| Compound | Space group | Functional | Theoretical VBM–CBM gap [eV] |
|---|---|---|---|
| Al4Pb | I4/m | HSE06 hybrid DFT | 0.00 |